Computed values

Crystal & Symmetry & System & Functional & Computed band gap [eV] & lab value \\
\hline
Ti$_2$AlC & R3m & (11-20) surface, 9.1 Å film & HISS & 0.0 & bulk Ti2AlC (MAX phase): band gap 0 eV (metallic, no gap) \\
CuAlF6 & R-3 & (11-20) surface, 4.8 Å film & HSE06 & 2.4 & - \\
cubic double perovskite Ba$_2$YMoO$_6$ & - & (110) surface, 5.9 Å film & LDA & 0.0 & - \\
FeB2 & - & (10-10) film, about 10 Å thick, with Co for the outermost Fe & SCAN+rVV10 & 0.0 & - \\
MnCuGa & P6$_3$/mmc & (10-10) surface, 10.6 Å film & BEEF-vdW & 0.0 & - \\
Hf$_5$Zn & Cmmm & (010) surface, 6.5 Å film & HSE06 & 0.0 & - \\
Ba$_2$Sr$_8$Mg & C2/m & (100) surface, 8.3 Å film & GAM & 0.0 & - \\
Ni$_3$Si$_4$ & C2/m & (001) surface, 4.5 Å film & HISS & 0.0 & - \\
In2Sb2Se3Te3 & P1 & sheet, 1 layer & TM & 0.0 & - \\
Rb$_2$Tl$_4$TaNbSe$_8$ & P-42m & - & LDA & 1.7 & - \\
In$_5$S$_7$ & C2/m & (110) surface, 3.6 Å film & HSE06 & 0.0 & - \\
Na$_2$CN$_2$ & C2/m & (100) surface, 14.2 Å film & HSE06 & 3.4 & - \\